Calculated properties

Crystal  System  Method  Remark  Rigid-separation work at the weakest cleavage plane [J/m²]  Relaxed W_sep at the weakest rigid cut [J/m²]  Rigid W_sep of the interface between lower Rh and TaN [J/m²]  Rigid work of separation between the TaN and the upper Rh [J/m²]
the fcc Rh(111) / about 20 Å of melt-quenched TaN / fcc Rh(111) junction  the lowest in energy of 3 small samples, listed from the bottom up, close-packed rows parallel, the two leads twinned  RPBE  the same calculation in r2SCAN missed its lab check; a learned potential made the glass  2.88  2.68  4.99  5.01